Task: estimate the HSE06 on r²SCAN geometries result for an O atom (bonded to 1 In and 2 Ga; 3.97 Å from the defect) at an O vacancy (charge +2; the missing O was bonded to 1 Ga and 2 Zn; nearest metals Zn at 2.1 Å, Ga at 2.1 Å, Zn at 2.9 Å, In at 2.9 Å and Ga at 3.1 Å) in amorphous InGaZnO₄ cooled from the melt at 3 K/ps (remark: such values missed their lab check; a learned potential made the glass; includes a lasting rearrangement of the glass).
Answer: ¹⁷O NMR quadrupolar coupling parameter C_Q 5.84 MHz

Q: What does LAK on r²SCAN geometries give for an O atom (bonded to 3 In and 1 Zn; 3.79 Å from the defect) at interstitial H (charge +1; as a hydroxyl; nearest metals In at 2.6 Å, In at 2.7 Å, In at 2.8 Å, Zn at 3.0 Å and In at 3.1 Å) in amorphous indium zinc oxide with an atomic In:Zn ratio of 1:1 (remark: such values missed their lab check; a learned potential made the glass)?
A: The ¹⁷O NMR quadrupolar coupling parameter C_Q is -2.03 MHz.

Q: What does HSE06 on r²SCAN geometries give for an O atom (bonded to 4 In; 3.18 Å from the defect) at an O vacancy holding one H (charge +1; as H on metal; the missing O was bonded to 4 In; nearest metals In at 2.2 Å, In at 2.3 Å, In at 2.3 Å, In at 2.6 Å and In at 3.9 Å) in amorphous form of In₂O₃ (remark: such values missed their lab check; a learned potential made the glass; the sign means little, as η is near 1)?
A: The ¹⁷O NMR quadrupolar coupling parameter C_Q is -3.17 MHz.

Q: What does r²SCAN give for an O atom (bonded to 4 In; 3.04 Å from the defect) at an O vacancy (charge 0; the missing O was bonded to 2 In and 1 Ga; nearest metals In at 1.5 Å, In at 1.8 Å, Ga at 2.2 Å, In at 3.6 Å and Ga at 3.7 Å) in a-In–Ga–Zn–O with cation ratio In:Ga:Zn = 3:2:1 (remark: such values missed their lab check; a learned potential made the glass; the structure isn't a minimum in HSE06; the sign means little, as η is near 1)?
A: The ¹⁷O NMR quadrupolar coupling parameter C_Q is -2.07 MHz and the asymmetry ηQ of the quadrupole coupling tensor is 0.91.

Task: estimate the LAK on r²SCAN geometries result for an O atom (bonded to 3 In; 3.53 Å from the defect) at an O vacancy holding one H (charge -1; as H on metal; the missing O was bonded to 3 Ga; nearest metals Ga at 1.6 Å, In at 2.2 Å, Ga at 2.3 Å, Ga at 2.9 Å and Ga at 3.4 Å) in amorphous In-Ga oxide (In:Ga = 1:2) (remark: such values missed their lab check; a learned potential made the glass; metals trap two of the electrons, and in HSE06 such forms are almost never as stable as charge +1; the sign means little, as η is near 1).
Answer: ¹⁷O NMR quadrupolar coupling parameter C_Q 4.99 MHz

Q: What does HSE06 on r²SCAN geometries give for an O atom (bonded to 4 Zn at 1.92 to 1.99 Å) in amorphous gallium zinc oxide with an atomic Ga:Zn ratio of 1:2 (quenched structure 7, no defects) (remark: such values missed their lab check; a learned potential made the glass)?
A: The ¹⁷O NMR quadrupolar coupling parameter C_Q is 1.70 MHz.

Q: What does r²SCAN give for an O atom (bonded to 2 In and 1 Ga; 2.10 Å from the defect) at interstitial H (charge -1; as a hydroxyl; nearest metals Ga at 2.5 Å, Ga at 2.5 Å, Ga at 2.8 Å, In at 2.8 Å and In at 3.0 Å) in a-In–Ga–Zn–O with cation ratio In:Ga:Zn = 1:2:1 (remark: such values missed their lab check; a learned potential made the glass; it may ionize in a larger cell; metals trap two of the electrons, and in HSE06 such forms are almost never as stable as charge +1; includes a lasting rearrangement of the glass; the sign means little, as η is near 1)?
A: The ¹⁷O NMR quadrupolar coupling parameter C_Q is 4.94 MHz and the asymmetry ηQ of the quadrupole coupling tensor is 0.98.

Q: What does r²SCAN give for an O atom (bonded to 1 Ga and 3 Zn; 3.75 Å from the defect) at interstitial H (charge +1; as a hydroxyl; nearest metals Ga at 2.5 Å, Zn at 2.6 Å, In at 3.0 Å, Zn at 3.0 Å and Zn at 3.1 Å) in amorphous In-Ga-Zn oxide (In:Ga:Zn = 1:3:6) (remark: such values missed their lab check; a learned potential made the glass)?
A: The ¹⁷O NMR quadrupolar coupling parameter C_Q is -2.04 MHz and the asymmetry ηQ of the quadrupole coupling tensor is 0.77.

Q: What does HSE06 on r²SCAN geometries give for an O atom (bonded to 4 Ga; 3.48 Å from the defect) at interstitial H (charge -1; as H on metal; nearest metals Ga at 1.6 Å, Ga at 2.8 Å, Ga at 2.9 Å, Ga at 3.0 Å and Ga at 3.2 Å) in amorphous Ga2O3 (remark: such values missed their lab check; a learned potential made the glass; usually not the lowest form at this charge; the sign means little, as η is near 1)?
A: The ¹⁷O NMR quadrupolar coupling parameter C_Q is -2.83 MHz.

Q: What does r²SCAN give for an O atom (bonded to 3 Ga; 3.47 Å from the defect) at interstitial H (charge -1; as a hydroxyl; nearest metals Ga at 2.3 Å, Ga at 2.5 Å, Ga at 2.6 Å, Zn at 2.7 Å and Ga at 2.9 Å) in amorphous Ga-Zn oxide (Ga:Zn = 5:1) (remark: such values missed their lab check; a learned potential made the glass; metals trap two of the electrons)?
A: The ¹⁷O NMR quadrupolar coupling parameter C_Q is 5.15 MHz and the asymmetry ηQ of the quadrupole coupling tensor is 0.44.

Q: What does r²SCAN give for an O atom (bonded to 1 In and 2 Ga; 1.97 Å from the defect) at an O vacancy (charge +2; the missing O was bonded to 3 Ga; nearest metals Ga at 2.1 Å, Ga at 2.3 Å, Ga at 2.7 Å, Ga at 2.7 Å and Ga at 3.8 Å) in amorphous indium gallium oxide with an atomic In:Ga ratio of 1:5 (remark: such values missed their lab check; a learned potential made the glass)?
A: The ¹⁷O NMR quadrupolar coupling parameter C_Q is 4.93 MHz and the asymmetry ηQ of the quadrupole coupling tensor is 0.79.

Task: estimate the HSE06 on r²SCAN geometries result for an O atom (bonded to 1 In, 2 Ga and 1 Zn; 2.84 Å from the defect) at an O vacancy (charge 0; the missing O was bonded to 1 In and 2 Ga; nearest metals Ga at 1.6 Å, In at 1.7 Å, Ga at 2.8 Å, Ga at 3.2 Å and Ga at 3.6 Å) in a-In–Ga–Zn–O with cation ratio In:Ga:Zn = 2:3:1 (remark: such values missed their lab check; a learned potential made the glass; includes a lasting rearrangement of the glass).
Answer: ¹⁷O NMR quadrupolar coupling parameter C_Q 2.31 MHz

Q: What does HSE06 on r²SCAN geometries give for an O atom (bonded to 2 In and 1 Ga at 1.87 to 2.29 Å) in amorphous In-Ga oxide (In:Ga = 2:1) (defect-free, quenched sample 8) (remark: such values missed their lab check; a learned potential made the glass)?
A: The ¹⁷O NMR quadrupolar coupling parameter C_Q is 4.62 MHz.

Task: estimate the r²SCAN result for an O atom (neighbours Ga at 1.84 Å (which has 4 O), Zn at 2.04 Å (5 O), Zn at 2.17 Å (4 O), In at 2.22 Å (4 O); 2.71 Å from the defect) at an O vacancy (charge 0; the missing O was bonded to 2 In and 2 Zn; nearest metals In at 1.6 Å, In at 1.8 Å, Zn at 2.3 Å, Zn at 2.5 Å and Zn at 3.2 Å) in amorphous In-Ga-Zn oxide (In:Ga:Zn = 3:1:1) (remark: such values missed their lab check; a learned potential made the glass; includes a lasting rearrangement of the glass).
Answer: ¹⁷O NMR quadrupolar coupling parameter C_Q -4.79 MHz and asymmetry ηQ of the quadrupole coupling tensor 0.78

Q: What does r²SCAN give for an O atom (bonded to 4 In at 2.13 to 2.40 Å) in amorphous In-Zn oxide (In:Zn = 2:1) (defect-free, quenched sample 7) (remark: such values missed their lab check; a learned potential made the glass)?
A: The ¹⁷O NMR quadrupolar coupling parameter C_Q is 2.11 MHz and the asymmetry ηQ of the quadrupole coupling tensor is 0.51.

Q: What does r²SCAN give for an O atom (bonded to 2 In and 1 Ga; 2.03 Å from the defect) at interstitial H (charge +1; as a hydroxyl; nearest metals Zn at 2.6 Å, In at 2.6 Å, In at 2.7 Å, In at 2.7 Å and In at 2.8 Å) in a-In–Ga–Zn–O with cation ratio In:Ga:Zn = 5:1:3 (remark: such values missed their lab check; a learned potential made the glass)?
A: The ¹⁷O NMR quadrupolar coupling parameter C_Q is 4.83 MHz and the asymmetry ηQ of the quadrupole coupling tensor is 0.12.